Computed values

Formula & Case & Method & Remark & Passivation reaction energy (negative if exothermic) exchanging atoms with N2 molecules (Fermi level at mid-gap of amorphous InGaZnO4) [eV] & Passivation reaction energy (negative if exothermic) from NH3, releasing 3/2 H2 (Fermi level at mid-gap of amorphous InGaZnO4) [eV] \\
\hline
V_O with added N near the a-SiO₂/a-InGaZnO₄ interface & 1.3 Å into the amorphous InGaZnO4 from interface 1 & HSE & one site in one model; a lower structure may be missing; the passivant doesn't stay bonded at the defect; includes a wider rearrangement of the stack; an unsure charge correction; not checked against measurements & 0.74 & 1.86 \\